At the LDA level, SnGa2Rh2 [P-3m1] shows a mean density of states in a window of roughly ±0.2 eV centred on EF of 0.525 states/eV per atom.
At the r2SCAN+rVV10 level, PdRuAs [F-43m] shows a volume per atom of 15.7 Å³ per atom.
According to PET-MAD-S 1.6 (machine-learned potential), Al3GaHf2 [R-3m] has a B0 of 119 GPa.
According to PBEsol, InGeSb [Cm] has a mean density of states in a window of roughly ±0.4 eV centred on EF of 0.428 states/eV per atom.
At the PBEsol level, CoRu2 [Cmcm] shows a mean density of states in a window of roughly ±0.2 eV centred on EF of 1.245 states/eV per atom, an arithmetic mean of the Voigt and Reuss shear moduli of 181.7 GPa, a Hill-averaged Young's modulus of 458.5 GPa, a Hill-averaged Poisson ratio of 0.262, an aggregate compressional wave velocity VP of 6.921 km/s and a transverse acoustic velocity vT in polycrystalline form of 3.933 km/s.
According to PET-OMat-S (machine-learned potential), CrAl2TeO8 [Cmmm] has an arithmetic mean of the Voigt and Reuss shear moduli of 112.4 GPa, a Hill-averaged Young's modulus of 283.6 GPa, a Hill-averaged Poisson ratio of 0.262, an aggregate compressional wave velocity VP of 8.341 km/s, a transverse acoustic velocity vT in polycrystalline form of 4.739 km/s and a Debye temperature from elastic constants of 728.1 K.
According to PET-OMat-S (machine-learned potential), VZrHfSe6 [P3m1] has an enthalpy of formation of -0.81 eV per atom.
At the Stillinger-Weber (force field) level, Cd2Hg2ZnSe3S2 [Cm] (-1% biaxial strain in the (100) plane) shows an elastic strain energy of 1.748 meV atom⁻¹ and an average in-plane stress (σxx + σyy)/2 (tensile > 0) of -1.101 GPa.
At the PBEsol level, MgHg4STe4 [I-4m2] shows a frequency of the lowest Γ-point optical mode (negative values denote imaginary frequencies) of 13.88 cm-1.
At the MACE-MPA-0 (machine-learned potential) level, Sn5SeTe4 [R-3m] shows a B0 of 39 GPa.
According to r2SCAN, Ta7Ti [P4/mmm] (+2% uniaxial strain along [001], other dimensions held) has a mean NN distance of 2.873 angstrom, a shortest Ti–X distance (X in the first shell) of 2.887 angstrom and a longest Ti–neighbour distance in the first coordination sphere of 2.887 angstrom.
According to PBEsol+SOC, KMgF3 (potassium magnesium trifluoride) [Pm-3m] (on the lattice of KCdF3) has a calculated minimum direct band gap of 5.626 eV.